Simulation summary

r2SCAN+SOC run on Ti2VMo2 (0001) (space group R-3m), 13.5 Å thick layer finished: calculated band gap = 0.00 eV